Calculated properties

With DFT-r2SCAN, we obtain for NaAlF4 [C2] a theoretical density of 2.57 g/cm^3 and a cohesive energy Ec of 4.95 eV atom⁻¹.

Calculations on LiC2(10-10) [P6/mmm, no. 191] with DFT-PBE yield a surface energy γ of 0.1 J/m^2.

Calculations on NaRh2ZnSb(001) [I4/mmm, no. 139] with r2SCAN+rVV10 yield a surface energy γ of 0.4 J/m^2.

With DFT-r2SCAN, we obtain for Sr3Be4N4Te [I4/mcm, no. 140] a static dielectric constant ε0 of 13.

With RPBE, we obtain for Rh3Ge7 [Im-3m, no. 229] (compare: mixture) a volume V from the Hammer–Hansen–Nørskov functional (RPBE) of 17.19 Å³ per atom and a ΔEf (RPBE) of -0.286 eV atom⁻¹.

Calculations on BaSm2PtO5 [P4/mbm, no. 127] with DFT-r2SCAN yield a bulk modulus of 143 GPa.

Calculations on NV⁻ in diamond with back Si, 0.5% ¹³C and 10% ²⁹Si with r2SCAN hyperfine tensors in a cluster-correlation expansion yield a Ramsey coherence time T2* of 3.50 µs and a spin–spin relaxation time T2 (Hahn echo) of 1.92 ms.

Calculations on CuBe2AlTe4 [I-4] with HSE06+D3 yield a net magnetic moment μ of 0.0 Bohr magnetons per atom.

With r2SCAN+rVV10, we obtain for Nd3N2SeBr [Pnma, no. 62] a V/N of 24 Å³ per atom.

Calculations on BeMoO4 (beryllium molybdate) [I-4, no. 82] with DFT-r2SCAN yield an electronic contribution to the dielectric constant from r2SCAN of 2.52.

With DFT-r2SCAN, we obtain for WOsSiB [Cmcm, no. 63] a V/N of 12 Å³ per atom.

With r2SCAN+rVV10, we obtain for PdBi2 [I4/mmm] an enthalpy of formation of -0.2 eV atom⁻¹.